Simulation summary

Crystal	Symmetry	Functional	Mean atomic volume [A^3/atom]
SnGeO<sub>4</sub>	Pmn2<sub>1</sub>, #31	MACE-MPA-0 (machine-learned potential)	11.1